Computed values

Q: What does r2SCAN+rVV10 give for one H2 molecule in Ta3N5 with an amorphous structure (most favorable site in one cell, center to nearest glass atom 2.43 Å before insertion, shortest contact after insertion 2.11 Å for H–N, no thermal motion) (remark: a learned potential made the glass; for the intact gas, which may also react with the glass)?
A: The highest harmonic normal-mode frequency of the gas species with the glass network fixed is 4100 cm⁻¹, the 2nd highest harmonic eigenfrequency of the guest with the glass immobilised is 730 cm⁻¹, the 3rd highest harmonic vibrational wavenumber of the guest in the rigid glass is 600 cm⁻¹, the 4th highest harmonic normal-mode frequency of the gas species with the glass network fixed is 540 cm⁻¹, the 5th highest harmonic normal-mode frequency of the gas species with the glass network fixed is 440 cm⁻¹ and the 6th highest harmonic normal-mode frequency of the gas species with the glass network fixed is 390 cm⁻¹.

Task: estimate the r2SCAN+rVV10 result for one Ar atom in SnO2 with an amorphous structure (at one cell's bottleneck, in a ring of 5 Sn and 5 O atoms, centred 1.59 Å from the nearest atom of the undisturbed glass, closest contact Ar to O 2.43 Å, at the transition state) (remark: a learned potential made the glass; bonds of the glass change; a lower path may be missing).
Answer: highest harmonic normal-mode frequency of the gas species with the glass network fixed 340 cm⁻¹ and 2nd highest harmonic eigenfrequency of the guest with the glass immobilised 230 cm⁻¹

Task: estimate the r2SCAN+rVV10 result for one He atom in amorphous MgSiO3 (at one cell's lowest site, centred 2.35 Å from the nearest atom of the undisturbed glass, closest contact He to Mg 2.35 Å, at rest) (remark: a learned potential made the glass).
Answer: highest harmonic normal-mode frequency of the gas species with the glass network fixed 310 cm⁻¹, 2nd highest harmonic eigenfrequency of the guest with the glass immobilised 210 cm⁻¹ and 3rd highest harmonic vibrational wavenumber of the guest in the rigid glass 70 cm⁻¹

Q: What does r2SCAN+rVV10 give for one Xe atom in amorphous GeS2 (at one cell's bottleneck, centred 2.39 Å from the nearest atom of the undisturbed glass, closest contact Xe to S 3.21 Å, at the transition state) (remark: a learned potential made the glass; the top is approximate, as no saddle converged)?
A: The highest harmonic normal-mode frequency of the gas species with the glass network fixed is 90 cm⁻¹ and the 2nd highest harmonic eigenfrequency of the guest with the glass immobilised is 80 cm⁻¹.

Task: estimate the r2SCAN+rVV10 result for one H2 molecule in amorphous GeSe2 (at one cell's lowest site, centred 3.56 Å from the nearest atom of the undisturbed glass, closest contact H to Se 3.33 Å, at rest) (remark: a learned potential made the glass).
Answer: highest harmonic normal-mode frequency of the gas species with the glass network fixed 4330 cm⁻¹, 2nd highest harmonic eigenfrequency of the guest with the glass immobilised 230 cm⁻¹, 3rd highest harmonic vibrational wavenumber of the guest in the rigid glass 150 cm⁻¹, 4th highest harmonic normal-mode frequency of the gas species with the glass network fixed 140 cm⁻¹ and 5th highest harmonic normal-mode frequency of the gas species with the glass network fixed 120 cm⁻¹

Task: estimate the r2SCAN+rVV10 result for one Ar atom in Ga2O3 with an amorphous structure (at one cell's bottleneck, in a ring of 5 Ga and 5 O atoms, centred 1.69 Å from the nearest atom of the undisturbed glass, closest contact Ar to O 2.38 Å, at the transition state) (remark: a learned potential made the glass; bonds of the glass change).
Answer: highest harmonic normal-mode frequency of the gas species with the glass network fixed 350 cm⁻¹ and 2nd highest harmonic eigenfrequency of the guest with the glass immobilised 250 cm⁻¹

Q: What does r2SCAN+rVV10 give for one N2 molecule in Y2O3 with an amorphous structure (transition state at a single cell's bottleneck: centre to nearest atom of the empty glass 1.82 Å, shortest guest–glass separation N···O 2.18 Å) (remark: a learned potential made the glass; bonds of the glass change; the gas is partly an ion, which semilocal DFT favours; a lower path may be missing)?
A: The highest harmonic normal-mode frequency of the gas species with the glass network fixed is 2270 cm⁻¹, the 2nd highest harmonic eigenfrequency of the guest with the glass immobilised is 400 cm⁻¹, the 3rd highest harmonic vibrational wavenumber of the guest in the rigid glass is 330 cm⁻¹, the 4th highest harmonic normal-mode frequency of the gas species with the glass network fixed is 310 cm⁻¹ and the 5th highest harmonic normal-mode frequency of the gas species with the glass network fixed is 270 cm⁻¹.

Q: What does r2SCAN+rVV10 give for one Kr atom in H12Si108 model of a-Si:H with 10% H (most favorable site in one cell, center to nearest glass atom 2.16 Å before insertion, shortest contact after insertion 2.54 Å for Kr–H, no thermal motion) (remark: a learned potential made the glass)?
A: The highest harmonic normal-mode frequency of the gas species with the glass network fixed is 120 cm⁻¹, the 2nd highest harmonic eigenfrequency of the guest with the glass immobilised is 70 cm⁻¹ and the 3rd highest harmonic vibrational wavenumber of the guest in the rigid glass is 60 cm⁻¹.

Task: estimate the r2SCAN+rVV10 result for one Cl2 molecule in organosilicate glass (SiCOH) with CH3/Si = 1 (Si22C22O33H66 model) (most favorable site in one cell, center to nearest glass atom 2.36 Å before insertion, shortest contact after insertion 2.66 Å for Cl–H, no thermal motion) (remark: the glass is a bond-switching model; for the intact gas, which may also react with the glass).
Answer: highest harmonic normal-mode frequency of the gas species with the glass network fixed 500 cm⁻¹, 2nd highest harmonic eigenfrequency of the guest with the glass immobilised 130 cm⁻¹, 3rd highest harmonic vibrational wavenumber of the guest in the rigid glass 120 cm⁻¹, 4th highest harmonic normal-mode frequency of the gas species with the glass network fixed 70 cm⁻¹, 5th highest harmonic normal-mode frequency of the gas species with the glass network fixed 60 cm⁻¹ and 6th highest harmonic normal-mode frequency of the gas species with the glass network fixed 50 cm⁻¹

Task: estimate the r2SCAN+rVV10 result for one CO2 molecule in As2Se3 with an amorphous structure (at one cell's bottleneck, in a ring of 9 As and 8 Se atoms, centred 2.72 Å from the nearest atom of the undisturbed glass, closest contact O to As 2.80 Å, at the transition state) (remark: a learned potential made the glass; a lower path may be missing).
Answer: highest harmonic normal-mode frequency of the gas species with the glass network fixed 2370 cm⁻¹, 2nd highest harmonic eigenfrequency of the guest with the glass immobilised 1330 cm⁻¹, 3rd highest harmonic vibrational wavenumber of the guest in the rigid glass 550 cm⁻¹, 4th highest harmonic normal-mode frequency of the gas species with the glass network fixed 510 cm⁻¹, 5th highest harmonic normal-mode frequency of the gas species with the glass network fixed 190 cm⁻¹ and 6th highest harmonic normal-mode frequency of the gas species with the glass network fixed 160 cm⁻¹

Q: What does r2SCAN+rVV10 give for one H2O molecule in amorphous Si30B8O72 (borosilicate glass, 4 B : 15 Si) (at one cell's bottleneck, in a ring of 6 Si, 2 B and 8 O atoms, centred 2.18 Å from the nearest atom of the undisturbed glass, closest contact H to O 1.62 Å, at the transition state) (remark: the glass is a bond-switching model)?
A: The highest harmonic normal-mode frequency of the gas species with the glass network fixed is 3670 cm⁻¹, the 2nd highest harmonic eigenfrequency of the guest with the glass immobilised is 3620 cm⁻¹, the 3rd highest harmonic vibrational wavenumber of the guest in the rigid glass is 1640 cm⁻¹, the 4th highest harmonic normal-mode frequency of the gas species with the glass network fixed is 710 cm⁻¹, the 5th highest harmonic normal-mode frequency of the gas species with the glass network fixed is 540 cm⁻¹ and the 6th highest harmonic normal-mode frequency of the gas species with the glass network fixed is 500 cm⁻¹.

Task: estimate the r2SCAN+rVV10 result for one Ne atom in amorphous MgAl2O4 (at one cell's bottleneck, in a ring of 5 Al and 5 O atoms, centred 1.16 Å from the nearest atom of the undisturbed glass, closest contact Ne to Al 2.15 Å, at the transition state) (remark: a learned potential made the glass; bonds of the glass change).
Answer: highest harmonic normal-mode frequency of the gas species with the glass network fixed 460 cm⁻¹ and 2nd highest harmonic eigenfrequency of the guest with the glass immobilised 280 cm⁻¹

Task: estimate the r2SCAN+rVV10 result for one triplet O2 molecule in HfAl2O5 with an amorphous structure (at one cell's bottleneck, in a ring of 6 Al, 1 Hf and 7 O atoms, centred 1.85 Å from the nearest atom of the undisturbed glass, closest contact O to O 2.13 Å, at the transition state) (remark: a learned potential made the glass; bonds of the glass change; the search can miss sites where the gas takes an electron or reacts; for the intact gas, which may also react with the glass; the gas is partly an ion, which semilocal DFT favours; some of the gas's spin passes to the glass; one of the path's saddles is unconfirmed, so the barrier may be too low; a lower path may be missing).
Answer: highest harmonic normal-mode frequency of the gas species with the glass network fixed 1170 cm⁻¹, 2nd highest harmonic eigenfrequency of the guest with the glass immobilised 450 cm⁻¹, 3rd highest harmonic vibrational wavenumber of the guest in the rigid glass 330 cm⁻¹, 4th highest harmonic normal-mode frequency of the gas species with the glass network fixed 270 cm⁻¹ and 5th highest harmonic normal-mode frequency of the gas species with the glass network fixed 230 cm⁻¹

Task: estimate the r2SCAN+rVV10 result for one triplet O2 molecule in amorphous Nb2O5 (at one cell's lowest site, centred 2.83 Å from the nearest atom of the undisturbed glass, closest contact O to Nb 2.82 Å, at rest) (remark: a learned potential made the glass; the search can miss sites where the gas takes an electron or reacts).
Answer: highest harmonic normal-mode frequency of the gas species with the glass network fixed 1630 cm⁻¹, 2nd highest harmonic eigenfrequency of the guest with the glass immobilised 160 cm⁻¹, 3rd highest harmonic vibrational wavenumber of the guest in the rigid glass 110 cm⁻¹, 4th highest harmonic normal-mode frequency of the gas species with the glass network fixed 100 cm⁻¹, 5th highest harmonic normal-mode frequency of the gas species with the glass network fixed 80 cm⁻¹ and 6th highest harmonic normal-mode frequency of the gas species with the glass network fixed 50 cm⁻¹

Task: estimate the r2SCAN+rVV10 result for one Cl2 molecule in bond-switching model of amorphous SiO2 at normal density (at one cell's bottleneck, in a ring of 7 Si and 7 O atoms, centred 1.94 Å from the nearest atom of the undisturbed glass, closest contact Cl to O 2.66 Å, at the transition state) (remark: the glass is a bond-switching model).
Answer: highest harmonic normal-mode frequency of the gas species with the glass network fixed 530 cm⁻¹, 2nd highest harmonic eigenfrequency of the guest with the glass immobilised 250 cm⁻¹, 3rd highest harmonic vibrational wavenumber of the guest in the rigid glass 240 cm⁻¹, 4th highest harmonic normal-mode frequency of the gas species with the glass network fixed 160 cm⁻¹ and 5th highest harmonic normal-mode frequency of the gas species with the glass network fixed 110 cm⁻¹